Simulation summary

r2SCAN+rVV10 gives a 4-layer stack of H-MoTe2 in AbA BcB AbA BcB stacking (sites lettered from the bottom, anions in capitals, doped by two symmetric gates, carriers at 300 K, atoms held fixed) (remark: not checked against measurements) a share of the doped holes in layer 3 from the bottom at p2D = 1×10¹³ cm⁻² of 0.21, a share of the doped holes in layer 4 from the bottom at p2D = 1×10¹³ cm⁻² of 0.28, a share of the doped holes in layer 1 from the bottom at p2D = 0.3×10¹³ cm⁻² of 0.12, a share of the doped holes in layer 2 from the bottom at p2D = 0.3×10¹³ cm⁻² of 0.41, a share of the doped holes in layer 3 from the bottom at p2D = 0.3×10¹³ cm⁻² of 0.26 and a share of the doped holes in layer 4 from the bottom at p2D = 0.3×10¹³ cm⁻² of 0.21.
r2SCAN+rVV10 predicts that a 4-monolayer-thick WSe₂ film stacked AbA/BcB/AbA/BcB from bottom to top (sites labeled bottom to top, uppercase for anions, carriers induced equally by top and bottom gates, Fermi-Dirac occupations at 300 K, frozen geometry) (remark: not checked against measurements) has a share of the doped holes in layer 3 from the bottom at p2D = 1×10¹³ cm⁻² of 0.35, a share of the doped holes in layer 4 from the bottom at p2D = 1×10¹³ cm⁻² of 0.13, a share of the doped holes in layer 1 from the bottom at p2D = 0.3×10¹³ cm⁻² of 0.11, a share of the doped holes in layer 2 from the bottom at p2D = 0.3×10¹³ cm⁻² of 0.42, a share of the doped holes in layer 3 from the bottom at p2D = 0.3×10¹³ cm⁻² of 0.36 and a share of the doped holes in layer 4 from the bottom at p2D = 0.3×10¹³ cm⁻² of 0.10.
DFT (LDA) predicts that a 4-layer stack of WS2 in AbA BcB AbA BcB stacking (sites lettered from the bottom, anions in capitals, doped by two symmetric gates, carriers at 300 K, atoms held fixed) (remark: not checked against measurements) has a share of the doped holes in layer 3 from the bottom at p2D = 1×10¹³ cm⁻² of 0.35, a share of the doped holes in layer 4 from the bottom at p2D = 1×10¹³ cm⁻² of 0.11, a share of the doped holes in layer 1 from the bottom at p2D = 0.3×10¹³ cm⁻² of 0.11, a share of the doped holes in layer 2 from the bottom at p2D = 0.3×10¹³ cm⁻² of 0.43, a share of the doped holes in layer 3 from the bottom at p2D = 0.3×10¹³ cm⁻² of 0.36 and a share of the doped holes in layer 4 from the bottom at p2D = 0.3×10¹³ cm⁻² of 0.10.